First-principles data

HSE06 hybrid DFT run on wurtzite AlN [P63mc], Ga on Al's site next to a vacancy of Al, charge -2, spin 1/2, about Cs symmetry, nucleus: N with 3 Al at 1.79 to 1.80 Å, 3.49 Å from the atom with the most spin (remark: rough, as it's sensitive to the k-mesh) finished: ¹⁴N HFC principal value A_ii (lowest in magnitude) = -0.04 MHz, principal component of A(¹⁴N) with the second-largest magnitude = -0.05 MHz, ¹⁴N hyperfine A-tensor eigenvalue with the largest absolute value = 3.49 MHz, core-polarization contribution to the ¹⁴N isotropic hyperfine coupling constant = -1.07 MHz
HSE06 hybrid DFT run on wurtzite GaN [P6_3mc], Mg-P pair (MgGa–PN), charge 0, spin 1/2, about C3v symmetry, nucleus: N with 4 Ga at 1.95 to 1.96 Å, 3.26 Å from the atom with the most spin, mean of 3 alike finished: ¹⁴N HFC principal value A_ii (lowest in magnitude) = 2.64 MHz, principal component of A(¹⁴N) with the second-largest magnitude = 2.69 MHz, ¹⁴N hyperfine A-tensor eigenvalue with the largest absolute value = 10.2 MHz, core-polarization contribution to the ¹⁴N isotropic hyperfine coupling constant = -2.47 MHz